{"compound": "Ag", "space_group": "Fm-3m, No. 225", "system": "C–vacancy complex, vacancies in thermal equilibrium, CH4 and H2 partial pressures of 1 bar each, neglecting compound formation", "method": "r2SCAN", "remark": "not checked against measurements; a site further from the vacancy may bind it more", "log10 of the carbon solubility (atoms per host atom) at 100 °C": -71.8, "log10 of the carbon solubility (atoms per host atom) at 400 °C": -36.9, "log10 of the carbon solubility (atoms per host atom) at 800 °C": -20.5}
{"compound": "MeOH adsorbed on bare amorphous Al2O3", "system": "coverage 0.90 per nm², reacted: split into CH3O (on Al) and H (on O), 1 O-H bond opened", "method": "HSE06-D3//r2SCAN+rVV10", "remark": "not checked against measurements; one small patch, and a learned potential made the glass; other products may be lower", "adsorption energy of the reacted state relative to the gas-phase molecule (negative if exothermic) [eV]": -2.15}
{"compound": "zinc-doped ZrO2 in the polar Pca2_1 phase, Zn on 3.12% of cation sites with compensating V_O on 1.56% of O sites", "system": "polar-phase (001) in-plane lattice, ε_∥ = +2%, this phase in its lowest-energy epitaxial orientation, single quasirandom Zr31ZnO63 supercell", "method": "r2SCAN", "remark": "not checked against measurements", "shortest edge length of the pseudo-cubic unit cell [Å]": 5.017, "pseudocubic lattice parameter b_pc, with a_pc ≤ b_pc ≤ c_pc [Å]": 5.171, "largest of the three pseudocubic cell lengths [Å]": 5.386}
{"compound": "amorphous In-Zn oxide (In:Zn = 1:3)", "system": "O atom (of a hydroxyl; neighbours Zn at 2.09 Å (which has 4 O), In at 2.19 Å (6 O), In at 2.34 Å (6 O); H at 0.986 Å; 0.99 Å from the defect) at interstitial H (charge +1; as a hydroxyl; nearest metals Zn at 2.4 Å, Zn at 2.4 Å, Zn at 2.6 Å, In at 2.6 Å and In at 2.9 Å)", "method": "r2SCAN ΔSCF", "remark": "a learned potential made the glass; without the cell's charged background, about 0.2 eV higher per unit of positive charge", "O 1s core-level shift (CLS) from the mean O binding energy in the pristine film [eV]": 1.83}
{"compound": "freestanding (111)-oriented ZrO2 thin film 6 cation layers thick, cut from the ferroelectric orthorhombic Pca2_1 phase", "system": "polar axis c, 1 OH⁻ on the positive face and 1 H⁺ on the negative face, with 2 Gd for Zr and 1 O vacancy per 46 Å² cell, dopants in the outermost cation layer at the positive face", "method": "PBEsol on r2SCAN+rVV10 geometries", "remark": "the same calculation in r2SCAN+rVV10 missed its lab check; includes a lasting rearrangement of the host; the doped film is only metastable with the dopants in the middle", "dopant segregation energy ΔE_seg from the slab centre (negative when favoured) [eV per Gd]": -0.967}
{"compound": "amorphous In-Zn-O with In:Zn = 2:1", "system": "O atom (bonded to 2 In and 1 Zn; 3.50 Å from the defect) at an O vacancy (charge +2; the missing O was bonded to 4 In; nearest metals In at 2.4 Å, In at 2.5 Å, In at 2.5 Å, In at 2.7 Å and Zn at 3.5 Å)", "method": "LAK on r2SCAN geometries", "remark": "such values missed their lab check; a learned potential made the glass", "¹⁷O quadrupole coupling C_Q (eQV_zz/h) [MHz]": 4.51}
{"compound": "intermediate species in the vapor-phase ligand exchange of MoHCl4 with BH3 producing MoH2Cl3 and BH2Cl", "system": "doublet, with both the old and the new bonds, off the path", "method": "PW6B95-D3(BJ)//ωB97X-D3(BJ) (ωB97X-V for some structures)", "remark": "not checked against measurements", "ΔH(298 K) relative to separated reactants [kJ/mol]": -91.8}
{"compound": "amorphous indium gallium zinc oxide with an atomic ratio of In:Ga:Zn = 1:3:6", "system": "Ga atom (bonded to 4 O; 3.41 Å from the defect) at an O vacancy holding two H (charge 0; as two H on metals; the missing O was bonded to 3 In and 1 Zn; nearest metals Zn at 2.3 Å, In at 2.3 Å, In at 2.4 Å, In at 2.5 Å and In at 3.0 Å)", "method": "r2SCAN", "remark": "not checked against measurements; a learned potential made the glass; with the core hole its sign may differ", "initial-state chemical shift of the Ga 1s binding energy from its mean in the defect-free film [eV]": 0.16, "defect-induced initial-state shift in the Ga 1s binding energy of the same atom [eV]": 0.00}
{"compound": "NbBr5(ads) on NbSi2(10-12) with Si termination and a precoverage of 13.7 Si/nm²", "system": "surface cell area 1.53 nm²", "method": "optB88-vdW//rev-vdW-DF2", "remark": "the same calculation in rev-vdW-DF2 missed its lab check on clean surfaces; the surface itself rearranges; an adsorbed state may be short-lived; it may split as it lands; the layer has a lower arrangement that the search missed", "adsorption energy penalty vs. the clean surface (positive = weaker binding) [eV]": 0.79}
{"compound": "amorphous In-Zn oxide (In:Zn = 1:2)", "system": "Zn atom (neighbours O at 1.89, 1.96 and 2.02 Å; H at 1.68 Å; nearest metal Zn at 2.73 Å; 1.68 Å from the defect) at an O vacancy holding one H (charge +1; as H on metal; the missing O was bonded to 1 In and 3 Zn; nearest metals Zn at 1.7 Å, In at 1.9 Å, Zn at 2.2 Å, Zn at 2.7 Å and In at 3.3 Å)", "method": "r2SCAN ΔSCF", "remark": "not checked against measurements; a learned potential made the glass; without the cell's charged background, about 0.2 eV higher per unit of positive charge", "Zn 2p core-level shift (CLS) from the mean Zn binding energy in the pristine film [eV]": 0.64}
{"compound": "single Sn atom adsorbed on monolayer WSe2", "method": "r2SCAN+rVV10", "nearest-neighbor Se distance at the lowest-energy site [Å]": 2.69, "h_ad at the global-minimum site (zero at the clean surface's outermost atom) [Å]": 2.65, "q_Bader at the most stable adsorption site [e]": 0.18, "absolute Hirshfeld spin moment of the adatom at its most stable site [μB]": 1.46}
{"compound": "amorphous indium gallium zinc oxide with an atomic ratio of In:Ga:Zn = 1:2:1", "system": "Zn atom (neighbours O at 1.83, 1.86 and 1.90 Å; nearest metal Ga at 3.10 Å; 2.39 Å from the defect) at an O vacancy (charge +2; the missing O was bonded to 1 In, 1 Ga and 1 Zn; nearest metals Zn at 2.4 Å, Ga at 2.8 Å, In at 2.9 Å, Ga at 3.1 Å and Ga at 3.2 Å)", "method": "r2SCAN", "remark": "not checked against measurements; a learned potential made the glass; without the cell's charged background, about 0.2 eV higher per unit of positive charge; with the core hole its sign may differ", "initial-state chemical shift of the Zn 1s binding energy from its mean in the defect-free film [eV]": 0.95, "defect-induced initial-state shift in the Zn 1s binding energy of the same atom [eV]": 1.41}